| compound | space group | case | functional | remark | result |
|---|---|---|---|---|---|
| Sr2ZnBi2 | Ibam | (011) surface, ending in Bi over Sr | r²SCAN+rVV10 | - | outward displacement of the outermost Bi atoms relative to the slab centre 0.16 Å |
| (Ba₀.₃₅₇Sr₀.₆₄₃)₂In₂O₅ | #46 | disordered solid solution | r²SCAN | - | volume per atom 16.1 Å³/atom |
| La₃AgSiSe₇ | #173 | selenium antisite on the silicon site (Se_Si) | r²SCAN with HSE06 band edges | - | number of unpaired spins in charge state +2 0.00; number of unpaired spins in charge state +1 1; number of unpaired spins in charge state 0 0.00; number of unpaired spins in charge state -1 1; number of unpaired spins in charge state -2 0.00 |
| low-temperature Mn₄Al₁₁ | - | (100) facet, half a layer of Al termination above Al and 2 Al | r²SCAN | - | surface energy γ 1.52 J/m² |
| Cu₃Ga₂(SeO₃)₆ | #14 | (010) facet, Cu (out of CuGa₂) termination above 3 O (out of 4 O), SeO, Cu, SeO (out of Se₂O), 2 O, half a layer of O and Se₂O and, on the other side, half a layer of O termination above Se (out of Se₂O), O, O (out of 4 O), 2 Ga (out of CuGa₂) and 4 O | r²SCAN | - | mean specific surface energy 0.58 J/m²; unoccupied surface-state depth (Ec − Ess) 0.22 eV; mean tensile surface stress averaged over in-plane directions 0.3 N/m |
| Ba₃InGaSn₂ | #44 | (011) facet, Ba termination above Ba and Sn | r²SCAN | - | WF 2.35 eV |
| HfSiO4 | I41/amd | B on Si's site next to Ti on Hf's site | PBE0 | the host may rearrange around B_Si–Ti_Hf(+1) | (1+/0) CTL above the VBM 1.12 eV |
| Al₄C₁.₈₇₅Si₁.₁₂₅ | #1 | disordered solid solution | HSE06 | The cell didn't keep the structure that is given, since its atoms moved up to 1.7 Å from their sites and it was strained by 4%, so its values are those of a distorted form | theoretical Eg 0.51 eV |
| BaZn₂Si₂O₇ | #63 | silicon–zinc anti-site defect pair, charge: 0 | r²SCAN | - | defect formation energy E_form of a closely spaced antisite pair 2.53 eV |
| CoIr₃ | #139 | (101) facet, half a layer of Co termination above Ir | r²SCAN | - | local moment on the cobalt atoms nearest the surface 2.20 μB |
| HfO₂ (hafnium oxide) | - | silver hopping between interstitial positions, polar orthorhombic, q=+1 | RPA+ on HSE06's orbitals | this method missed its lab check | [0 0 1] migration barrier 1.29 eV |
| In₂O(PO₄) | #2 | - | r²SCAN | - | hull distance 0.0 meV/atom; atomisation energy per atom 4.90 eV/atom; crystallographic density Dx 5.64 g cm⁻³ |
| orthorhombic ZnSiN2 | Pna21 | Li on Zn's site, in the growth that favours it most | r²SCAN with HSE06 band edges | further charges may be stable | formation energy ΔEf with the Fermi level at the center of the bandgap 0.67 eV |
| Mg₂TeS | #156 | substitutional dysprosium on the magnesium site (Dy_Mg), 1a (0, 0, 0), allowed μi giving the lowest defect ΔHf | r²SCAN+rVV10 with HSE06 band edges | further charges may be stable | formation energy ΔEf with the Fermi level at the center of the bandgap 0.07 eV |
| NiSi (nickel monosilicide) | #62 | boron hopping between interstitial positions, orthorhombic | r²SCAN | - | [1 0 0] migration barrier 0.94 eV; Em in the (0 0 1) plane (upper bound) 1.08 eV; three-dimensional diffusion barrier (upper limit) 1.09 eV |
| rutile GeO2 | P42/mnm | Ge vacancy | HSE06 | the host may rearrange around v_Ge(-1); v_Ge can rearrange into a lower defect | (1-/2-) CTL above the VBM 1.76 eV; (1-/2-) CTL below the CBM 1.98 eV |